Simulation summary

An F atom (bonded to S; one of 5 alike) of intact adsorbed SF6 on hydroxylated monoclinic HfO2(-111), with 2.3 terminal OH and 2.3 bridging OH per nm² (coverage 0.76 per nm²) was studied in r2SCAN+rVV10, where its internuclear distance of the fluorine-sulfur bond equals 1.57 angstrom and its height z (z = 0 at the top heavy atom of the adsorbate-free surface) equals 2.8 angstrom.

Within r²SCAN, O vacancy (V_O) in an MIM stack of amorphous HfO2 with Ru(0001) electrodes (within the amorphous HfO2 layer, d = 7.5 Å from the electrode's outermost plane, interface 1, 3 Hf neighbours, 10.5×10¹³ cm^-2) (remark: one site in one model; the defect moves or rebonds away from this site; includes a wider rearrangement of the stack; a lone defect's would differ; not checked against measurements) is found to have a defect formation energy at the electrode Fermi level, referenced to O2 molecules of 3.32 eV, a scavenging energy for moving this site's O to an interstitial site inside the electrode (negative = favourable) of 4.23 eV and a ΔE for O transfer from this site to the nearest interface (negative = exothermic) of -0.33 eV.

An O atom (bonded to 1 In, 1 Ga and 1 Zn; 2.69 Å from the defect) at interstitial H (charge -1; as H on metal; nearest metals Ga at 1.6 Å, Zn at 1.8 Å, Zn at 2.5 Å, Ga at 2.6 Å and Zn at 2.7 Å) in melt-quenched amorphous InGaZnO4 (quench rate 3 K/ps) was studied in r²SCAN (remark: such values missed their lab check; a learned potential made the glass; usually not the lowest form at this charge), where its nuclear quadrupole coupling constant C_Q of ¹⁷O equals 4.43 MHz and its electric field gradient asymmetry parameter equals 0.79.

a 6-atom Cu cluster on bare tetragonal W2N(001), of the β-Mo2N type (lowest flat-lying form) was studied in PBEsol (remark: the surface is metastable, as it has a lower form; the flat form isn't level), where its shortest Cu-Cu internuclear distance in the cluster equals 2.38 angstrom, its d_min to surface N equals 2.11 angstrom, its net Bader charge of the cluster equals -1.15 e, its sum of the Hirshfeld spin moments of the cluster atoms equals 0.0 μ_B and its cluster/support interaction energy with the isolated cluster kept at its adsorbed geometry (positive for attraction) equals 14.89 eV.

Within r2SCAN-D4//ωB97X-D3(BJ), the gas-phase dissociative electron attachment e⁻ + RuH2(PF3)2 → RuH(PF3)2 + H⁻ (remark: not checked against measurements) is found to have a 0 K thermochemical threshold energy of 2.19 eV.

Within ωB97M-V//ωB97X-D3(BJ), the gas-phase reaction NbF5 + HCOOH → Nb(HCOO)F4 + HF (remark: this method missed its lab check on activation energies; the saddle lies below the separated products) is found to have an enthalpy of activation at 298 K (singlet pathway, from separated reactants) of -5.6 kJ/mol.

the second intermediate in the aqueous cleavage of the Si-N bond of Si(OSiH3)2(OH)-NHSiH3 (a cluster model of silicon oxynitride) by HF (3 further explicit waters, etchant at 1 mol/L, associative path; at this point: adduct) was studied in ωB97M-V/SMD//B3LYP-D4, where its Si-N WBO (bond to leaving group) equals 0.43, its central Si atomic charge (IAO) equals 1.89 e, its intrinsic atomic orbital (IAO) charge of the departing nitrogen equals -0.93 e and its WBI(Si–F, new bond) equals 0.50.

the gas-phase dissociative ionization e⁻ + SiMe2(OSiMe3)2 → (CH3)3SiOSi(CH3)OSi(CH3)3 + CH3⁺ + 2 e⁻ (parent molecule: octamethyltrisiloxane) was studied in ωB97M-V//ωB97X-D3(BJ) (remark: not checked against measurements), where its 0 K thermochemical threshold energy equals 13.90 eV.

Within HSE06, the C–C complex (C_{Al}–C_{Al}) in α-aluminum(III) oxide (most favourable atomic arrangement for each defect charge) (remark: the supercell may bias an open shell's anisotropy; not checked against measurements) is found to have a hydrostatic strain-induced shift in formation energy for charge state q = +3 at ΔV/V = -1.5%, with EF at the valence band maximum of 123 meV, a hydrostatic strain-induced shift in formation energy for charge state q = +3 at ΔV/V = +1.5%, with EF at the valence band maximum of -142 meV, a ΔE_form (-2% biaxial strain, (001) plane, q = +3, EF at VBM) of -67 meV, a ΔE_form (+2% biaxial strain, (001) plane, q = +3, EF at VBM) of 525 meV, a strain-induced shift in formation energy for the lowest-energy defect orientation, uniaxial stress along [100], -1% strain, q = +3, EF = E_VBM of -27 meV and a strain-induced shift in formation energy for the lowest-energy defect orientation, uniaxial stress along [100], +1% strain, q = +3, EF = E_VBM of 61 meV.

Within PBE0-D3(BJ)//ωB97X-D3(BJ), the gas-phase dissociation MgCp(NHMe) → MgCp + NHMe (remark: not checked against measurements) is found to have a bond dissociation energy at 0 K of 2.94 eV.

Within r2SCAN on HSE06 geometries, a P-site vacancy (V_{P}) in zinc-blende indium monophosphide (charge +2, spin 1/2, about C3v symmetry, nucleus: In with 4 P at 2.55 to 2.59 Å, 3.99 Å from the atom with the most spin, mean of 3 alike) (remark: this charge is never the stable one; the isotropic part lacks core polarization; in a test radical the isotropic part was over 25% off the all-electron value) is found to have an A_iso(¹¹⁵In) of 15.4 MHz and a b(¹¹⁵In) (A∥ = a + 2b) of 2.16 MHz.

One NH3 molecule in BPSG with an atomic ratio B:P:Si = 3:2:14 (modeled as Si28B6P4O75) was studied in transition-state theory on r2SCAN+rVV10 (remark: not checked against measurements; the glass is a bond-switching model; uncertain by an order of magnitude or more; a real film may be far more permeable; in some cells a lower path may be missing, or the barrier is only a lower bound for its path), where its log10 P (P in mol m⁻¹ s⁻¹ Pa⁻¹, dilute gas, 200 °C, median of 5 cells) equals -20.3, its log10 P (P in mol m⁻¹ s⁻¹ Pa⁻¹, dilute gas, 400 °C, median of 5 cells) equals -18.8 and its log10 P (P in mol m⁻¹ s⁻¹ Pa⁻¹, dilute gas, 900 °C, median of 5 cells) equals -17.1.